First-principles data

Within DFT (r2SCAN), the (11-2) surface of TiAl5 (space group P2/m) is found to have a surface energy γ of 1.1 J m-2.

CaPo (space group P6_3/mmc) (temperature: 900, bands: hse06, carriers: electrons, doping: 19) was studied in strained cells' levels (r2SCAN, without spin-orbit coupling), where its deformation potential Ξ of the conduction band equals 2.5 eV.

Within r2SCAN+U, BaSrCu12O8 (space group P3_121) is found to have a cell volume per atom of 15 Å3/atom.

TaNb2VIr4Ge4 (space group Pmm2) was studied in Meep, on r2SCAN with the gap of HSE06 (remark: a lower bound), where its wire-grid PER at 365 nm equals 67.6 dB.

Na4F (space group Cmcm) was studied in DFT (r2SCAN), where its crystallographic density Dx equals 1.27 g/cm3, its energy relative to the most stable decomposition products equals 57 meV per atom, its cohesive energy equals 2.16 eV atom⁻¹ and its density of states at the Fermi level equals 0.29 per eV per atom.

Within r2SCAN+rVV10, KBeP3O9 (space group P2_12_12_1) is found to have a crystallographic density Dx of 2.51 g/cm3, an energy relative to the most stable decomposition products of 2 meV per atom and a cohesive energy of 5.45 eV atom⁻¹.

Within DFT (r2SCAN), Ca3AgSn3 (space group C2/m) is found to have a ΔHf of -0.7 eV atom⁻¹.

Within r2SCAN with independent particles and r2SCAN's gap, where absorption reaches 1 per μm, LiCaLuMg13Se15S (space group R3m) (gap: own, wavelength: 850, thickness: 500) (remark: by direct transitions alone, 3.07 eV above the indirect gap) is found to have a photon energy at which the absorption coefficient reaches 1 μm⁻¹ of 3.21 eV.

Within phonons at Γ and the response to a field (r2SCAN+rVV10), SnGeTeSe (space group Pmn2_1) (temperature: 900, bands: hse06, carriers: holes, doping: 19) is found to have a static relative permittivity supplied to AMSET of 25.5 and an effective polar-optical-phonon (POP) energy of 21 meV.

Hf4SiB7 (space group P-6m2) (spin-orbit: if heavy) was studied in the Boltzmann equation for a metal (on r2SCAN's electron-phonon coupling, with PBEsol's spin-orbit correction), where its resistivity due to electron-phonon scattering at 300 K equals 7.84 micro-ohm cm, its lowest principal value of ρe-ph at 300 K from r2SCAN with any correction for spin-orbit interaction equals 7.64 micro-ohm cm, its r2SCAN electrical resistivity anisotropy ratio (max/min, including any SOC correction) equals 1.08, its r2SCAN electron mean free path at 300 K, including any spin-orbit correction equals 16.8 nm, its Drude momentum relaxation time of electrons at 300 K in r2SCAN, with any spin-orbit coupling correction included equals 17.1 fs and its ρ(300 K) for 8 nm × 8 nm wire (r2SCAN, SOC-corrected where applicable) equals 22.7 micro-ohm cm.

Sr2Ti2O5 (space group P4/mmm) (double counting: following, bands: r2scan, kelvin: 600, wavelength: 633) was studied in r2SCAN+DMFT at 600 K with no U on the anions, paramagnetic, where its lowest plasmon energy (DMFT, best-conducting or mean polarization) equals 2.32 eV.

Within Boltzmann equation in PET-MAD, on a structure that the potential relaxed and DFT didn't, CdGa2SiP4 (space group I-42m) (temperature: 300) is found to have a relative weight of the Wigner coherence term in κ_lat at 300 K (BTE with an ML interatomic potential) of 0.36 %, a relative weight of the four-phonon channel in the scattering of phonons that carry heat, from MLIP-based Boltzmann transport at 300 K of 9.3 %, a phonon mean free path at which the normalized cumulative κL reaches 0.5 (BTE with an MLFF, T = 300 K) of 411.6 nm, a lattice thermal conductivity along the a axis at 300 K from the Boltzmann transport equation with a machine learning interatomic potential of 20.59 W/(m·K), a lattice thermal conductivity κb at 300 K from BTE calculations with an ML potential of 20.59 W/(m·K) and a κL along c at 300 K (MLIP-BTE) of 17.25 W/(m·K).

ScAsS3 (space group Pnma) was studied in r2SCAN+rVV10, where its cell volume per atom equals 22 Å3/atom.

Within DFT (r2SCAN), Tl2Mg2O5(10-12) surface (space group P6_3/mmc) is found to have an E_vac − E_VBM of 6.0 eV.

Within r2SCAN+rVV10, Pt2Te13 (space group P2_1/m) is found to have a crystallographic density Dx of 7.09 g/cm3, an energy relative to the most stable decomposition products of 103 meV per atom, a cohesive energy of 3.02 eV atom⁻¹ and a density of states at the Fermi level of 0.38 per eV per atom.

The (001) surface of Ag3Cd3In (space group Ama2) (another cut) was studied in DFT (PBEsol), where its surface energy γ equals 0.8 J m-2.

ScMoC2 (space group P6_3/mmc) was studied in isotropic Eliashberg theory in r2SCAN, where its isotropic Eliashberg Tc equals 52.7 K.

Within hybrid DFT (HSE06), InGa3Se4 (space group Pnma) is found to have a theoretical band gap of 1.9 eV.

Within r2SCAN+rVV10, Mg5OS4 (space group R-3m) is found to have a magnetic moment of 0.0 μB/atom.

Na3Se4 (space group Pm) was studied in r2SCAN+rVV10, where its bulk elastic modulus equals 24 GPa.

Si6As (space group Pnma) was studied in DFT (r2SCAN), where its magnetic moment equals 0.0 μB/atom.

YIn11N12 (space group Cm) was studied in r2SCAN+rVV10, where its ΔHf equals -0.3 eV atom⁻¹.

NbVO4 (space group P-42_1m) was studied in r2SCAN+U, where its shear modulus equals 90 GPa and its Young's modulus of elasticity equals 236 GPa.

Within r2SCAN+U, Lu3BiMo2O12 (space group P2/c) is found to have a ΔHf of -2.7 eV atom⁻¹.

Within hybrid DFT (HSE06), Rb3CuO2F2 (space group Immm) is found to have a theoretical min. direct gap of 3.36 eV and a theoretical SOC-corrected band gap of 3.12 eV.

Ti2Be3Si (space group Pmna) was studied in DFT (r2SCAN), where its largest atomic magnetic moment equals 0.53 Bohr magnetons, its net magnetization equals 0.00 T, its unsigned degree of spin polarisation at EF equals 0.00 % and its ferromagnetic stabilization energy relative to the lowest competing magnetic order equals -11.6 meV per magnetic atom.

ReGaSi (space group P4/nmm) was studied in DFT (r2SCAN), where its ΔHf equals -0.3 eV atom⁻¹.

Within r2SCAN+rVV10, Ba3Sb (space group C2/m) is found to have a plasma frequency ωp along a of 0.86 eV, a b-axis plasma frequency of 0.55 eV, an ωp,c of 0.66 eV and a largest principal plasma frequency of 0.87 eV.

Cd7Si3Se13 (space group R3) was studied in r2SCAN+rVV10, where its cell volume per atom equals 28 Å3/atom.

Within Boltzmann equation in PET-OMat, on a structure that the potential relaxed and DFT didn't, Cu6ThO8 (space group Fm-3m) (temperature: 300, grain: 50) is found to have a relative weight of the Wigner coherence term in κ_lat at 300 K (BTE with an ML interatomic potential) of 3.26 %, a relative weight of the four-phonon channel in the scattering of phonons that carry heat, from MLIP-based Boltzmann transport at 300 K of 4.2 %, a phonon mean free path at which the normalized cumulative κL reaches 0.5 (BTE with an MLFF, T = 300 K) of 77.0 nm, a lattice thermal conductivity along the a axis at 300 K from the Boltzmann transport equation with a machine learning interatomic potential of 9.50 W/(m·K), a lattice thermal conductivity κb at 300 K from BTE calculations with an ML potential of 9.50 W/(m·K) and a κL along c at 300 K (MLIP-BTE) of 9.50 W/(m·K).

CuIrO2 (space group R-3m) (temperature: 300) was studied in hybrid DFT (HSE06), where its κL along c at 300 K (HSE06, phonon BTE) equals 70.71 W/(m·K) and its HSE06 isotope effect P = κ_pure/κ_nat − 1 on the lattice thermal conductivity at 300 K equals 7.0 %.

Within hybrid DFT (HSE06), InP6N11 (space group Cm) is found to have a theoretical min. direct gap of 4.28 eV, a crystallographic density Dx of 3.86 g/cm3 and an energy relative to the most stable decomposition products of -24 meV per atom.